{"formula": "ScInCu2O4", "sg": "P-3m1", "case": "1 + 1 superlattice", "xc": "DFT-PBEsol", "maximum phonon frequency at Γ (simulation cell) [1/cm]": 731.0}
{"formula": "SrZrO3", "sg": "C2/m", "lab value": "SrZrO3 (Pnma): formation enthalpy -1767.3 kJ/mol (298 K)", "xc": "DFT-PBEsol", "E_f [eV per atom]": -3.28}